Computed values

At the r2SCAN on HSE06 geometries level, W incorporated on the Hf sublattice paired with Sc incorporated on the Hf sublattice in HfZrO₄ [Pc, No. 7] (polar orthorhombic phase, Hf and Zr in alternate (001) planes, charge 0, spin 1/2, about C1 symmetry, nucleus: O with 1 W at 1.94 Å, 1 Hf at 2.23 Å and 1 Zr at 2.23 Å, 1.94 Å from the atom with the most spin) shows an e²qQ/h for ¹⁷O of 3.74 MHz and an atomic spin population (Voronoi partitioning) of 0.061 electrons.

At the PBEsol on HSE06 geometries level, Ta incorporated on the Ti sublattice in rutile TiO₂ [P4₂/mnm, No. 136] (charge 0, spin 1/2, about C2v symmetry, nucleus: O with 3 Ti at 1.86 to 2.03 Å, 2.03 Å from the atom with the most spin, mean of 2 alike, the higher in isotropic coupling's size of 2 such) (remark: the defect's images may have set the spin's place; the sign means little, as η is near 1) shows an e²qQ/h for ¹⁷O of 0.89 MHz.

According to PBEsol on HSE06 geometries, Zn incorporated on the Al sublattice paired with Mg incorporated on the Al sublattice in sapphire (Al₂O₃) (charge -1, spin 1/2, about C1 symmetry, nucleus: O with 3 Al at 1.82 to 1.96 Å and 1 Mg at 2.09 Å, 2.73 Å from the atom with the most spin) (remark: HSE06, which gave the structure, may spread the hole too far; the sign means little, as η is near 1) has an e²qQ/h for ¹⁷O of -1.53 MHz.

At the r2SCAN on HSE06 geometries level, Cu at an interstitial site paired with Zr incorporated on the Hf sublattice in baddeleyite-type HfO₂ (charge +2, spin 1/2, about C1 symmetry, nucleus: O with 1 Cu at 1.91 Å and 3 Hf at 2.15 to 2.21 Å, 1.91 Å from the atom with the most spin) shows an e²qQ/h for ¹⁷O of -3.50 MHz and an atomic spin population (Voronoi partitioning) of 0.104 electrons.

At the r2SCAN on HSE06 geometries level, Hf on Zr's site next to interstitial O in monoclinic ZrO2 [P21/c] (charge +1, spin 1/2, about C1 symmetry, nucleus: O with 1 Hf at 2.05 Å, 2 Zr at 2.09 to 2.15 Å and 1 O at 2.32 Å, 2.32 Å from the atom with the most spin) (remark: this charge is never the stable one) shows an e²qQ/h for ¹⁷O of 1.12 MHz and an atomic spin population (Voronoi partitioning) of 0.105 electrons.

According to PBEsol on HSE06 geometries, Cu at an interstitial site paired with Mg incorporated on the Si sublattice in alpha-quartz SiO₂ (charge +2, spin 3/2, about C1 symmetry, nucleus: O with 1 Si at 1.62 Å, 1 Mg at 1.91 Å and 1 Cu at 1.92 Å, 3.24 Å from the atom with the most spin) (remark: the sign means little, as η is near 1) has an e²qQ/h for ¹⁷O of -4.61 MHz.

At the r2SCAN on HSE06 geometries level, the Sn vacancy paired with Nb incorporated on the Sn sublattice in rutile SnO₂ (charge -2, spin 1/2, about C1 symmetry, nucleus: O with 3 Sn at 2.07 to 2.08 Å, 2.62 Å from the atom with the most spin) shows an e²qQ/h for ¹⁷O of 5.20 MHz and an atomic spin population (Voronoi partitioning) of 0.087 electrons.

According to r2SCAN on HSE06 geometries, Y on Hf's site next to a vacancy of O in HfSiO4 [I41/amd] (charge 0, spin 1/2, about Cs symmetry, nucleus: O with 1 Si at 1.62 Å and 2 Hf at 2.22 to 2.24 Å, 1.62 Å from the atom with the most spin) (remark: this charge is never the stable one) has an e²qQ/h for ¹⁷O of 3.46 MHz and an atomic spin population (Voronoi partitioning) of 0.088 electrons.

According to DD-PBE0 on HSE06 geometries, H at an interstitial site paired with P incorporated on the Si sublattice in zircon (ZrSiO₄) (charge -1, spin 1/2, about C1 symmetry, nucleus: O with 1 Si at 1.61 Å and 2 Zr at 2.19 to 2.20 Å, 2.2 Å from the atom with the most spin) (remark: this charge is never the stable one; the sign means little, as η is near 1) has an e²qQ/h for ¹⁷O of -2.85 MHz.

According to r2SCAN on HSE06 geometries, Re incorporated on the Zn sublattice in wurtzite ZnO (charge +2, spin 3/2, about Cs symmetry, nucleus: O with 1 Re at 1.98 Å and 3 Zn at 1.99 to 2.09 Å, 1.98 Å from the atom with the most spin, mean of 2 alike) has an e²qQ/h for ¹⁷O of -3.17 MHz and an atomic spin population (Voronoi partitioning) of 0.147 electrons.